[r²SCAN] monoclinic hafnium oxide in P2_1/c, no. 14, pair made of Al replacing Hf and W replacing Hf, in its lowest form at each charge (remark: its two charges lie on unlike sites or axes; not checked against measurements): (+/0) donor level above the valence band = 2.62 eV, pressure coefficient of ε(+1/0) − E_V = 4 meV/GPa, linear pressure coefficient of E_CBM − ε(+1/0) = 2 meV/GPa
[RPBE at r2SCAN's lattice] zincblende indium phosphide, pair made of N replacing P and an interstitial H atom, charge 0, C3v symmetry, local vibrational mode: the 2nd highest of 4, a bend or wag of H across its bond to N, 2-fold degenerate: harmonic vibrational frequency (64-site supercell, single k-point) = 836 cm^-1
[HSE06] rocksalt magnesium oxide, pair made of Sc replacing Mg and a vacancy on the O sublattice, charge 0, spin 1/2, about C2v symmetry, nucleus: Mg with 5 O at 2.07 to 2.13 Å, 2.94 Å from the atom with the most spin, mean of 2 alike (remark: the isotropic part lacks core polarization): A_iso(²⁵Mg) = 2.50 MHz, axial component b of the ²⁵Mg hyperfine tensor (A_∥ = A_iso + 2b) = 0.23 MHz
[RPBE] Ge at the coincidence interface of Mo(110) with Ru(0001), one solute atom per 1.05 nm², matched at 15:16 surface cells, rotated by 24.7°, Ru strained by 3% and 0.9% (remark: the same calculation in r2SCAN missed its lab check; an idealized interface, with no sites tried inside the Ru): free-surface minus interface segregation energy per solute atom (Rice-Wang, negative = embrittling), with the solute on the Mo fracture surface = -1.01 eV
[HSE06 on r2SCAN geometries] amorphous Ga-Zn mixed oxide with a molar Ga-to-Zn ratio of 5:1, O atom (bonded to 3 Ga; 2.56 Å from the defect) at interstitial H (charge -1; as H on metal; nearest metals Ga at 1.5 Å, Ga at 2.7 Å, Ga at 2.8 Å, Ga at 3.2 Å and Zn at 3.4 Å) (remark: such values missed their lab check; a learned potential made the glass; usually not the lowest form at this charge): ¹⁷O quadrupole coupling constant (C_Q) = 7.01 MHz
[rev-vdW-DF2] reaction Rh(Cp)* → Rh* + (Cp)* on Rh(100): d(Rh–C) at the transition state for the bond being cleaved = 3.10 Å, transition-state imaginary-mode wavenumber with immobile slab atoms, sign dropped = 85 cm^-1, Q_ads^TS (Bader, net) = -0.27 e, zero-point energy correction to the forward activation energy = -0.10 eV
[rev-vdW-DF2] an adlayer of EtCp on Al-terminated NiAl(100), 1.49 nm² cell: work function at an adsorbate density of 2.7 nm⁻² = 3.42 eV, average QTAIM (Bader) charge per adsorbate at 2.7 nm⁻² = -2.05 e, work function at an adsorbate density of 3.3 nm⁻² = 3.37 eV, average QTAIM (Bader) charge per adsorbate at 3.3 nm⁻² = -1.55 e, work function at an adsorbate density of 4.0 nm⁻² = 3.65 eV, average QTAIM (Bader) charge per adsorbate at 4.0 nm⁻² = -1.37 e
[PBEsol ΔSCF on r2SCAN+rVV10 geometries] α-cristobalite SiO2(101) surface with 2.4 OSi(CH3)3 and 2.4 OH groups per nm², C atom (in a molecule with no bond to the surface; bonded to 3 H and O; one of 3 alike) of intact adsorbed SiPh(OMe)3, coverage 0.61 per nm² (remark: not checked against measurements; one of several forms of this termination): carbon 1s core-level binding-energy shift relative to C bonded to 3 H and O in gaseous C6H5Si(OCH3)3 = -0.81 eV
[r²SCAN] W in Pm-3n, Li migration by the vacancy mechanism, on W's site, paired with a vacancy of W (remark: not checked against measurements): E_m along [010] = 2.64 eV, E_m (3D), upper bound = 2.68 eV, highest transition-state energy among the impurity hops, referenced to the ground-state impurity–vacancy complex = 2.07 eV, solute–vacancy binding enthalpy at 0 K (positive when the pair is bound) = 0.19 eV
[r²SCAN] bulk AlP (F-43m) in which C substitutes for 6.25% of the Al (N_C = 1.5×10²¹ cm⁻³), periodic array of neutral dopants, at the undoped r2SCAN lattice, no spin-orbit coupling (remark: not checked against measurements): computed average minority-spin in-gap impurity band energy relative to the VBM = 1.80 eV, computed offset from the valence band maximum to the lower edge of the minority-spin in-gap dopant band = 1.55 eV, computed top of the spin-down (minority) in-gap impurity band, referenced to the valence band top = 1.90 eV, filling fraction of the minority-spin dopant-induced band in the bandgap = 10 %, dopant (C) contribution to the spin-minority defect band in the gap = 22 %, contribution of the atoms neighboring C to the minority-spin in-gap impurity band = 38 %
[RPBE//r2SCAN+rVV10] hydroxylated hexagonal La2O3(0001) (10.0 OH nm⁻²), reaction OH* + H2S → SH* + H2O (surface group's replacement), 1.20 nm² cell (remark: not checked against measurements; the product isn't quite the equation's): overall reaction energy, from separated reactants to separated products = -0.12 eV, energy change from separated reactants to products still adsorbed on the surface = -0.14 eV, desorption energy E_des (gaseous product) = 0.02 eV
[r2SCAN ΔSCF on r2SCAN+rVV10 geometries] Ir(111) surface with a 1/4 ML (2×2) oxygen overlayer in fcc hollow sites, Cl atom (bonded to Sn; one of 2 alike) of intact adsorbed SnCl4, coverage 0.98 per nm² (remark: not checked against measurements; at best metastable, as a reacted form is lower): BE(Cl 2p3/2) + Φ(adsorbate-free surface) − BE(Cl 2p3/2, Cl bonded to Sn in SnCl4 gas) = -2.82 eV, Cl 2p3/2 BE shift, initial-state part (adsorbate-free surface WF added, reference: Cl bonded to Sn in gas-phase SnCl4) = -0.84 eV, electronic relaxation part of the work-function-corrected chlorine 2p3/2 XPS shift vs. Cl attached to Sn in SnCl4 vapour (Φ of the adsorbate-free surface added) = -1.98 eV